DFT results

CoCu3Al4 (P4/mmm), (001) surface
functional: DFT-r2SCAN
WF: 4.5 eV

ThAl4Si2 (Cmmm, #65), (151) slab
functional: DFT-r2SCAN
WF: 3.7 eV